First-principles data

When SiH3 adsorbed on bare Si(100), with buckled dimers (p(2×2)) (coverage 0.85 per nm², intact) is calculated with r²SCAN+rVV10 (remark: this method missed its lab check; at best metastable, as a reacted form is lower in r2SCAN+rVV10), the Ead (negative values indicate attraction to the surface) is -2.79 eV.